Calculated properties

Formula & Space group & Case & Theory & Remark & Result \\
\hline
AgCuCoSn & Pmmm & - & vdW-DF-cx & - & density of states within about 0.4 eV of the Fermi energy 0.707 states/eV per atom \\
AuAlZn & P4/nmm & superlattice with a 1 + 1 repeat & HSEsol & - & density of states within about 0.4 eV of the Fermi energy 0.296 states/eV per atom \\
TiV3 & P4/nmm & - & HISS & doubtful: it relaxed to a cell whose proportions differ from the given one's by over 8% & density of states within about 0.4 eV of the Fermi energy 0.960 states/eV per atom \\
Ti$_{2}$Ni & I4/mmm & - & LAK & - & density of states within about 0.4 eV of the Fermi energy 0.789 states/eV per atom \\
SrAg$_{2}$Al & Cmcm & - & PET-OMat-S (machine-learned potential) & - & Θ$_{D}$ (elastic) 185.2 K \\
Ga$_{3}$AsSb$_{2}$ & F222 & - & DFT-PBEsol & - & E$_{f}$ 0.01 eV atom⁻¹ \\
Zn$_{4}$SSe$_{3}$ & I$\bar{4}$2m & - & r2SCAN50 & - & calculated E$_{gap}$ 5.10 eV \\
Lu$_{6}$Al$_{2}$CO & P4/mmm & superlattice with a 1 + 1 repeat & DFT-r2SCAN & - & density of states within about 0.4 eV of the Fermi energy 0.450 states/eV per atom \\
CrCoGa & I4mm & - & DFT-PBEsol & - & atomic volume 11.5 Å3/atom \\
BaPdRuSiGe & C222 & superlattice with a 2 + 2 repeat & DFT-r2SCAN & - & calculated E$_{gap}$ 0.00 eV \\
PtNiGe & P4/nmm & - & PET-OMat-S (machine-learned potential) & - & Voigt–Reuss–Hill shear modulus 28.87 GPa; E$_{VRH}$ 82.27 GPa; elastic constant C$_{11}$ 215.6 GPa; elastic constant C$_{12}$ 167.2 GPa; elastic constant C$_{13}$ 149.0 GPa; elastic constant C$_{33}$ 296.7 GPa \\
IrRuO4 & P21/c & 1 + 1 superlattice & DFT-PBEsol & - & E$_{f}$ -0.98 eV atom⁻¹ \\